Computed values

1. monoclinic Pt3Sn4 in C2/m, (001) slab, t_film = 10.8 Å: HSE12s (remark: doubtful: it includes the strain energy of another functional's geometry) γ_surf 0.90 J m⁻²
2. WMo3Se7Te in P3m1, Bi substituting for W, 1 in 4: PET-OMat-S+D3(BJ) (machine-learned potential) substitutional energy 4.45 eV
3. triclinic Pb3Sn2HgTe6 in P-1, point defect Bi_Te (next to 3 Pb and 3 Sn), 1 in every 18 substituted: MACE-MPA-0 (machine-learned potential) substitutional energy 1.01 eV
4. orthorhombic CaGa2Al in Pnma, (001) slab, t_film = 11.2 Å: HSE06 hybrid DFT E_vac − EF 3.71 eV
5. rhombohedral Ba2Mg17 in R-3m, point defect V_Ba⁰, simulation box of 38 atoms: PBEsol+D3(BJ) electronic DOS in a window of about ±0.4 eV centered on the Fermi energy 0.519 states/eV per atom
6. La2LuScO6 in P-6m2, Ti substituting for Lu, 1 in 4: HSE06 hybrid DFT computed largest Eg near the Fermi energy 3.267 eV, computed gap between the highest occupied and lowest unoccupied levels 1.298 eV, net spin magnetic moment per cell 1 μ_B, largest local magnetic moment (spin contribution) 0.065 μ_B
7. MgGa2GeN4 in I-42m: PBEsol+D3 conduction-band effective mass 0.19 m_0
8. tetragonal AlZrTaO6 in P4_2nm: DFT (PBEsol) elastic constant C13 146.0 GPa, elastic constant C33 475.6 GPa, elastic constant C44 108.6 GPa, Voigt-Reuss-Hill Poisson ratio ν_VRH 0.285, longitudinal wave velocity of the polycrystalline aggregate 7.468 km s⁻¹, transverse acoustic velocity vT in polycrystalline form 4.095 km s⁻¹
9. hexagonal W2N3 in P6_3/mmc, point defect Br_N (3-fold site), 1 in every 24 substituted: optB88-vdW electronic DOS in a window of about ±0.4 eV centered on the Fermi energy 0.355 states/eV per atom
10. Zn2SiGeP4 in I-4: HSE06 hybrid DFT computed largest Eg near the Fermi energy 1.907 eV, computed gap between the highest occupied and lowest unoccupied levels 1.907 eV
11. triclinic NaC4N3 in P-1: GW (G₀W₀@r2SCAN) computed largest Eg near the Fermi energy 6.994 eV, computed gap between the highest occupied and lowest unoccupied levels 6.994 eV
12. monoclinic Ba3Sr3Sn2Te8 in Pm: HSE06 hybrid DFT formation energy -1.53 eV/atom
13. sigma-Ni2P2O7, (010) slab, t_film = 14.7 Å: r2SCAN meta-GGA (remark: not the ground state) electron affinity (EA) 5.03 eV
14. monoclinic ScCoTiSi2 in C2/m, point defect Ti_Si⁰ (3-fold site), 30 atoms per supercell, pure elements as reference: r2SCAN meta-GGA defect formation enthalpy ΔHf 2.39 eV
15. trigonal Sc4InGa3N8 in P3m1, point defect V_N⁰ (site 7 of 8), 48 atoms per supercell, pure elements as reference: HSE06 hybrid DFT (remark: doubtful: it includes the strain energy of another functional's geometry) defect formation enthalpy ΔHf 3.43 eV
16. triclinic Ta3As in P1, point defect As_i⁰, simulation box of 32 atoms: r2SCAN meta-GGA (remark: doubtful: a label or description may not fit the structure that was computed) largest host-atom relaxation distance 2.923 Å
17. orthorhombic Ga3AlNAs3 in Pmm2, point defect O_i⁰, 32 atoms per supercell, pure elements as reference: HSE06 hybrid DFT (remark: doubtful: it includes the strain energy of another functional's geometry) defect formation enthalpy ΔHf -1.92 eV
18. hexagonal Fe3GaSi2 in P6/mmm: HSE06 hybrid DFT magnetic moment per atom 1.02 μB per atom
19. L21 NbCo2Al, (110) slab, t_film = 4.2 Å: SOGGA E_vac − EF 4.40 eV
20. Cs2RbMnO4 in Imm2: HSE06 hybrid DFT magnetic moment per atom 0.25 μB per atom
21. monoclinic W5Mo7 in P2/m: HSE06 hybrid DFT electronic DOS in a window of about ±0.4 eV centered on the Fermi energy 0.409 states/eV per atom
22. monoclinic AgAuSnS2Te in Cc: PBEsol+D3(BJ) (remark: doubtful: it includes the strain energy of another functional's geometry) excess enthalpy over a mechanical mixture of Cmc21 Ag2SnS2Te and Cmc21 Au2SnS2Te -37.38 meV/atom
23. La2CuO4 in Cmce, Cr substituting for Cu, 1 in 4: HSE06 hybrid DFT (remark: doubtful: it includes the strain energy of another functional's geometry) substitutional energy -4.60 eV
24. rhombohedral LaYBi2 in R-3m, (11-20) slab, t_film = 9.1 Å: PET-OMat-S (machine-learned potential) γ_surf 0.84 J m⁻²
25. orthorhombic IrRu3O8 in Immm: DFT (PBEsol) formation energy -1.07 eV/atom
26. orthorhombic VPtGa in Cmcm, point defect Mo_V, 1 in every 8 substituted: r2SCAN meta-GGA electronic DOS in a window of about ±0.4 eV centered on the Fermi energy 0.615 states/eV per atom, net spin magnetic moment per cell 0.061 μ_B, largest local magnetic moment (spin contribution) 2.204 μ_B, degree of spin polarisation around EF 1.02 %
27. monoclinic In2Ga2S3Se3 in C2, point defect V_Se⁰ (site 1 of 2), 30 atoms per supercell, pure elements as reference: DFT-LDA (remark: doubtful: it includes the strain energy of another functional's geometry) defect formation enthalpy ΔHf 2.12 eV
28. monoclinic Ta3V3O13 in Cm, point defect N_O (site 12 of 13), 1 in every 26 substituted: r2SCAN meta-GGA (remark: doubtful) computed largest Eg near the Fermi energy 0.835 eV
29. hexagonal Zr3GaN2 in P6_3/mmc, point defect Zn_Ga, 1 in every 6 substituted: DFT (PBEsol) electronic DOS in a window of about ±0.4 eV centered on the Fermi energy 0.474 states/eV per atom
30. orthorhombic CaMn2NAs in Cmcm, point defect V_Ca⁰, simulation box of 30 atoms: GAM (remark: doubtful) net spin magnetic moment per cell 0.306 μ_B, largest local magnetic moment (spin contribution) 3.650 μ_B
31. tetragonal ordered In0.75Ga0.25Sb in P-4m2, point defect Sb_i⁰, 32 atoms per supercell, pure elements as reference: optB86b-vdW (remark: doubtful: it includes the strain energy of another functional's geometry) defect formation enthalpy ΔHf 1.81 eV
32. orthorhombic CuMnO2F2 in Cmmm: r2SCAN+rVV10 a 6.014 Å, unit-cell parameter b 7.561 Å, c lattice constant 2.928 Å, density 4.701 g cm⁻³, average nearest-neighbor distance ⟨dNN⟩ 1.874 Å, average distance from Cu to its 4 nearest neighbors 1.875 Å